First-principles data

| Compound | Space group | Case | Method | ¹⁴N nuclear quadrupole coupling constant [MHz] | Spin-up minus spin-down electron count in the atom's Voronoi cell [electrons] |
|---|---|---|---|---|---|
| h-BN | P63/mmc | Mg on B's site next to interstitial H, at the measured lattice, charge +1, spin 1/2, about C1 symmetry, nucleus: N with 2 B at 1.44 Å and 1 Mg at 2.00 Å, with the most spin | r²SCAN on HSE06 geometries | 2.97 | 0.514 |